Calculated properties

We ran r2SCAN+rVV10 on Ag(111)-supported Au6 cluster (lowest form found, unreacted with the surface) (remark: this method missed its lab check; a larger cell may hold a lower, longer shape) and found that its binding energy per atom against isolated adatoms (positive if bound) is 0.31 eV, its energy to detach one atom as an isolated adatom is 0.53 eV, its energy per atom relative to the bulk metal is 0.41 eV, its binding energy per atom against free atoms (positive if bound) is 3.41 eV, its energy to split into adsorbed clusters of 4 and 2 atoms is 0.87 eV and its energy to split into adsorbed clusters of 3 and 3 atoms is 0.81 eV.

We ran HSE06 on gallium-doped wurtzite Al₀.₈₃Sc₀.₁₇N (33.3% of cation sites) (stress-free, one quasi-random Al24Ga16Sc8N48 cell) and found that its static permittivity perpendicular to c (at fixed strain) is 9.04 and its static permittivity along c (at fixed strain) is 10.93.

We ran PBE0-D3(BJ)//ωB97X-D3(BJ) on gaseous NiCl2(NH3) (name: amminedichloronickel) (remark: not checked against measurements) and found that its vertical ionization energy is 9.83 eV, its vertical electron affinity is 1.73 eV, its adiabatic electron affinity is 1.82 eV and its anion vertical detachment energy is 1.98 eV.

We ran PBEsol on rescaled r2SCAN geometries (VASP) on Zn on Ga's site at the coherent twin boundary on (111) in GaP (gallium phosphide) (space group F4̄3m, No. 216) (a rotation twin, charge -1, relative to its site in the bulk on the polar fault's lower-energy side) (remark: not checked against measurements; uncertain by about 0.005 eV from the potential step across the fault) and found that its site energy (1.2 Å from the fault's middle towards the anion face, in hexagonal stacking) is 0.008 eV, its site energy (2.0 Å from the fault's middle towards the cation face, in cubic stacking) is 0.013 eV and its site energy (5.1 Å from the fault's middle towards the cation face, in cubic stacking) is 0.001 eV.

We ran r2SCAN+rVV10 on the reaction O-Zr(C5H5)(NMe2)2* + O3 → O-Zr(NMe2)2(C5H5O3)* (oxidant's insertion; following O-H* + ZrCp(NMe2)3 → O-Zr(C5H5)(NMe2)2* + HNMe2; the grafted Zr is bonded to two O of the surface) on hydroxylated ZrO₂ (monoclinic) (1̄11), 4.5 bridging OH/nm^2 (1.33 nm² cell) (remark: not checked against measurements) and found that its reaction energy (from the separated reactants to the product) is -1.16 eV.

When the gas-phase reaction InMe3(OMe2) → InMe3 + Me2O is calculated with a collision-limit estimate on CCSD(T)//PBE0-D3(BJ) (remark: not checked against measurements), the log10 of an upper bound on the high-pressure rate constant in s⁻¹ (200 °C) is 11.7 and the log10 of an upper bound on the high-pressure rate constant in s⁻¹ (300 °C) is 12.7.

We ran r2SCAN+rVV10//rev-vdW-DF2 on CH₂CC* dissociation to CHCC* + H* on the Al₃Sc(111) surface exposing both Al and Sc (remark: not checked against measurements) and found that its reaction energy (each species adsorbed separately) is -0.39 eV.

We ran PBEsol on Sc on Al's site in θ-CuAl2 (space group I4/mcm) (remark: not checked against measurements) and found that its change in formation energy at a hydrostatic volume change of -1.5% is 58 meV, its change in formation energy at a hydrostatic volume change of +1.5% is -55 meV, its change in formation energy at -2% biaxial strain in the (001) plane is 12 meV, its change in formation energy at +2% biaxial strain in the (001) plane is -30 meV, its change in formation energy at -1% strain under uniaxial stress along [100] is -2 meV and its change in formation energy at +1% strain under uniaxial stress along [100] is -2 meV.

When an aluminum dopant on a lanthanum site in hexagonal lanthana (charge -1, spin 1/2, about Cs symmetry, nucleus: La with 7 O at 2.41 to 2.94 Å, with the most spin, mean of 2 alike) is calculated with r2SCAN on HSE06 geometries (remark: the cell is far too small for this state), the net spin on the atom (in its Voronoi cell) is 0.114 electrons.

We ran harmonic transition-state theory on rev-vdW-DF2 on cyclo[CH(O)CHCHCHCHCH]_ad + O_ad → cyclo[CCHCH(O)CHCHCH]_ad + OH_ad on the (101̄5) surface of Ru (remark: this method missed its lab check on barriers) and found that its log10 of the forward rate constant in s⁻¹ (200 °C, per site at unit coverages) is 1.4, its log10 of the forward rate constant in s⁻¹ (300 °C, per site at unit coverages) is 3.4, its log10 of the forward rate constant in s⁻¹ (400 °C, per site at unit coverages) is 4.9 and its log10 of the backward rate constant in s⁻¹ (300 °C, per site at unit coverages) is 6.5.

We ran G0W0@r2SCAN + r2SCAN relaxation energies on a carbon dopant on a tin site in rutile tin dioxide (space group P4₂/mnm, No. 136) (remark: the host's gap may be too narrow; the carriers probably lie mostly on the host's atoms; not converged with the cell's size; not checked against measurements) and found that its transition level above valence band (+1/0) is 1.13 eV.

We ran r2SCAN on an O atom (bonded to 3 In; 3.09 Å from the defect) at interstitial H (charge +1; as a hydroxyl; nearest metals In at 2.5 Å, In at 2.5 Å, In at 3.0 Å, In at 3.0 Å and In at 3.0 Å) in a-In–Ga–Zn–O with cation ratio In:Ga:Zn = 5:1:3 (remark: not checked against measurements; a learned potential made the glass; without the cell's charged background, about 0.2 eV higher per unit of positive charge; with the core hole its sign may differ) and found that its initial-state O 1s binding-energy shift (relative to its element's mean in the defect-free film) is -0.17 eV and its initial-state O 1s binding-energy shift (relative to the same atom without the defect) is -0.01 eV.

We ran HSE06 on r2SCAN geometries on an O atom (bonded to 1 Ga and 3 Zn; 3.43 Å from the defect) at an O vacancy (charge 0; the missing O was bonded to 1 In, 1 Ga and 2 Zn; nearest metals Ga at 1.6 Å, Zn at 1.7 Å, In at 2.4 Å, Zn at 2.6 Å and Zn at 3.3 Å) in amorphous In-Ga-Zn oxide (In:Ga:Zn = 1:1:4) (remark: such values missed their lab check; a learned potential made the glass) and found that its quadrupole coupling C_Q of ¹⁷O is 2.58 MHz.

We ran rev-vdW-DF2 on SiClI on the Ru/Si-terminated CsCl-type RuSi(110) surface and found that its shortest bond from adsorbate Si to surface Ru is 2.42 Å, its shortest bond from adsorbate Si to surface Si is 2.89 Å, its Cl-Si bond length within the adsorbate is 2.10 Å and its Si-I bond length within the adsorbate is 2.52 Å.

We ran a collision-limit estimate on ωB97M-V//PBE0-D3(BJ) on the gas-phase reaction SiCl3(hmds) → SiCl3 + hmds (hmds: bis(trimethylsilyl)amido) (remark: not checked against measurements) and found that its log10 of an upper bound on the high-pressure rate constant in s⁻¹ (200 °C) is -31.4, its log10 of an upper bound on the high-pressure rate constant in s⁻¹ (300 °C) is -22.2 and its log10 of an upper bound on the high-pressure rate constant in s⁻¹ (400 °C) is -15.8.

When the reaction Ni(CH2CHCH2)(Cp)* + H* → Ni(Cp)* + CH3CHCH2* on Al/Ni-terminated NiAl(110) is calculated with r2SCAN+rVV10//rev-vdW-DF2 (remark: this method puts whole depositions too far uphill), the reaction energy (each species adsorbed separately) is -1.56 eV.